Calculated properties

compound, symmetry, system, theory, remark, ⁹¹Zr Fermi contact term A_iso [MHz]
monoclinic ZrO2, P21/c, "F on O's site next to interstitial H, charge +1, spin 1/2, on the O site with 3 Zr at a mean 2.09 Å, about C1 symmetry, nucleus: Zr with 7 O at 2.05 to 2.25 Å, 3.34 Å from the atom with the most spin", r2SCAN on HSE06 geometries, "hardly checked against measurements for such a metal; this charge is never the stable one; much of the isotropic part may be the PAW potential's error; the isotropic part is numerically unsure by about 3 MHz; the orbital term is left out, and may be large; the isotropic part lacks core polarization; in a test radical the isotropic part was over 25% off the all-electron value", -5.65
HfZrO4, Pc, "Ti on Hf's site, polar orthorhombic phase, Hf and Zr in alternate (001) planes, charge +2, spin 1, about C1 symmetry, nucleus: Zr with 7 O at 2.10 to 2.23 Å, 2.19 Å from the atom with the most spin", HSE, "hardly checked against measurements for such a metal; a lower, rearranged state exists; the isotropic part is numerically unsure by about 3 MHz; the isotropic part lacks core polarization", 6.13
zircon (ZrSiO4), -, "Zr vacancy, charge +1, spin 1/2, about C1 symmetry, nucleus: Zr with 8 O at 2.00 to 2.38 Å, 2.38 Å from the atom with the most spin", DD-PBE0 on HSE06 geometries, the state is in doubt; the isotropic part is numerically unsure by about 3 MHz; the isotropic part lacks core polarization, 7.14